First-principles data

According to transition-state theory on HSE06//r2SCAN+rVV10 with r2SCAN+rVV10's prefactor, an individual Au atom on an uncovered InP(110) substrate (remark: the same calculation in r2SCAN+rVV10 missed its lab check on barriers) has a jump rate per path along the easiest diffusion direction at 25 °C of 3.6e+08 s⁻¹, a jump rate per path along the easiest diffusion direction at 100 °C of 1.9e+09 s⁻¹, a jump rate per path along the easiest diffusion direction at 250 °C of 1.2e+10 s⁻¹ and a jump rate per path along the easiest diffusion direction at 400 °C of 3.4e+10 s⁻¹. At the RPBE//r2SCAN+rVV10 level, the reaction HBr(g) → HBr(surface, split or whole) on initially clean, siloxane-capped alpha-quartz SiO2(0001) after adsorption of 2.8 × 10¹⁴ HBr molecules/cm² (surface area of 1.44 nm² per cell) (remark: not checked against measurements; a rebuilt layer, which a real surface needn't reach) shows an integral reaction energy at this coverage, averaged from zero coverage of -0.48 eV and an incremental reaction energy, averaged from 1.4 per nm² up to this coverage of -0.38 eV. According to r2SCAN, a Ga atom (bonded to 4 O; 3.22 Å from the defect) at an O vacancy holding two H (charge 0; as two H on metals; the missing O was bonded to 1 In and 2 Ga; nearest metals Ga at 2.0 Å, In at 2.1 Å, Ga at 2.5 Å, In at 3.0 Å and Ga at 3.4 Å) in a-In–Ga–Zn–O with cation ratio In:Ga:Zn = 2:3:1 (remark: such values missed their lab check; a learned potential made the glass) has a ⁷¹Ga NMR quadrupolar coupling parameter C_Q of -19.8 MHz and an EFG asymmetry parameter η of 0.62. According to r2SCAN-D4//ωB97X-D3(BJ), the gas-phase dissociative electron attachment e⁻ + Ti(CH2tBu)Cl3 → TiCl3⁻ + CH2tBu (remark: not checked against measurements) has a thermochemical threshold Eth(0 K) of 0.36 eV. According to r2SCAN + T-matrix and Boltzmann transport, Si substituting for O in cubic In2O3 (net charge +4, off-centre Si in the optimised geometry, akin to an interstitial with an adjacent vacancy, scattering by mobile carriers omitted) (remark: this method missed its lab check on dopants that give free carriers; the defect's scattering is probably a little low) has a critical defect density nc for a 10% loss of lattice thermal conductivity (LTC) at 300 K of 4.9e+18 cm^-3 and a critical defect density nc for a 50% loss of lattice thermal conductivity (LTC) at 300 K of 8.5e+19 cm^-3. According to r2SCAN+rVV10, a single Co adatom at an A step (with a square microfacet) of Os(0001) (remark: this method missed its lab check on barriers) has an upper-terrace surface diffusion activation energy, hop mechanism of 0.240 eV, an activation energy for adatom hopping along the foot of the step of 0.883 eV, an activation energy for hopping down over the step edge, starting at the upper edge of 0.370 eV and a Schwoebel barrier for hopping over the step edge (descent saddle less terrace saddle) of 0.132 eV. At the r2SCAN ΔSCF on r2SCAN+rVV10 geometries level, a surface C atom (bonded to H and 3 Si; level with the adsorbate-free surface's top heavy atom) beside reacted H2S (split into SH (on Si) and H (on C)) on adsorbate-free 4H-SiC(11-20) surface (adsorbate coverage of 0.93 per nm²) (remark: its lab check passed, but had no case like this; other products may be lower) shows an EB(C 1s) (adsorbate-free surface E_vac = 0, calibrated to one experimental line) of 288.55 eV, a C 1s binding energy shift relative to the substrate peak of 0.74 eV, a C 1s initial-state shift vs. the substrate line of 0.38 eV and a relaxation contribution to the C 1s chemical shift with respect to the substrate peak of 0.36 eV. At the ωB97M-V/C-PCM//B3LYP-D4 with no outer waters and a literature proton hydration energy level, the equilibrium [Cr(C2H8NO)(OH)(H2O)4]³⁺ ⇌ [Cr(C2H6NO)(H2O)4]²⁺ + H2O + H⁺ in aqueous solution (ligand, in any protonation state: ethanolamine) (remark: the same calculation in ωB97M-V/SMD missed its lab check) shows a pK_a at 25 °C of -8.2. At the RPBE on rescaled rev-vdW-DF2 geometries level, atomic Cl on the Si-terminated PtSi(011) surface (axes b < a < c, 1.3 Cl atoms/nm², most stable site) (remark: the same calculation in rev-vdW-DF2 missed its lab check on pure metals) shows an E_ads of Cl vs. HCl(g) − ½ H2(g), negative if exothermic of -1.26 eV. At the ωB97M-V/SMD//B3LYP-D4 with no outer waters level, the [VO(HPO4)(H2O)4] species in an aqueous medium (distorted octahedral, doublet, ligand bound by 1 phosphoryl O, protonated at phosphoryl O; ligand, in any protonation state: phosphate) shows a Wiberg bond order of the V–O bond to the ligand's phosphoryl group of 0.56, a Wiberg index of the vanadium–oxo bond of 2.08, a lowest Wiberg index between vanadium and an aqua ligand of 0.17 and a max. WBI(V–OH2) of 0.37. At the r2SCAN ΔSCF on r2SCAN+rVV10 geometries level, a W atom (in F5W; bonded to 5 F, and to N and O of the surface) of reacted WF6 (split into F5H2NW (with NH2 from the slab, on Hf and O) and F (on Hf)) on aminated monoclinic HfO2(001), with 3.8 bridging NH2 and 3.8 bridging OH per nm² (coverage 0.95 per nm²) (remark: not checked against measurements; the surface is metastable, as it has a lower form; other products may be lower; less sure, as electrons probably drifted into a level that the hole pulls down; less sure for a transition metal in a compound) shows a W 4f7/2 XPS peak shift in binding energy, referenced to W with 6 bonded F neighbours in WF6 vapour of -4.53 eV and an electronic relaxation part of the tungsten 4f7/2 XPS shift, referenced to W attached to 6 F in WF6 vapour of -2.09 eV. At the r2SCAN+rVV10 with HSE06 band edges level, Se substituting for O in α-MoO3 (space group Pnma) (4c site, 1 Mo neighbors, mean distance 1.67 Å, chemical potentials giving the lowest formation energy: Δμ(Se) = 0 eV, Δμ(O) = -1.59 eV (elemental references)) (remark: a lower state may be missing; not checked against measurements) shows an energy of formation for net charge 0 with the electron chemical potential at the VBM of 1.75 eV. At the HSE06 level, Ga_i near the a-HfO2/a-In3GaZn2O8 interface (3.5 Å into the amorphous HfO2 from interface 1, bonded to 5 O at charge +3, bonded to 1 Hf + 3 O at charge +1) (remark: one site in one model) shows an integrated spin density in charge state +1 of 0.00 μ_B, a length of the shortest bond formed by the Ga atom, with O, charge state +1 of 2.019 angstrom and a partial charge of the gallium atom from intrinsic atomic orbitals, charge state +1 of 0.33 e. According to HISS, a vacancy on the Hf sublattice in ordered Hf0.5Zr0.5O2 (space group Pc) (total spin moment of 1 μB in the -1 charge state and 0 μB in the -2 charge state) (remark: this method missed its lab check) has a (2−/−) double acceptor level above the valence band of 2.43 eV and a (2−/−) double acceptor level below the conduction band of 4.06 eV. At the r2SCAN+rVV10 with HSE06 band edges + a hydrogenic model with r2SCAN's band mass level, Be on Bi's site in BiSbTe3 (space group P2/m) (an ordered alloy) (remark: an unsure finite-size correction; spin-orbit coupling matters here, and is left out; this method missed its lab check) shows a (−/0) acceptor level above the valence band of 0.00 eV and a (−/0) acceptor level below the conduction band of 0.60 eV. At the PBEsol on HSE06 geometries level, B on Ga's site next to O on As's site in zinc-blende GaAs (space group F-43m) (charge 0, spin 1/2, about C3v symmetry, nucleus: Ga with 4 As at 2.44 to 2.49 Å, 3.9 Å from the atom with the most spin, mean of 6 alike) (remark: this charge is never the stable one) shows an integrated spin magnetization in the atom's Voronoi volume of 0.006 electrons.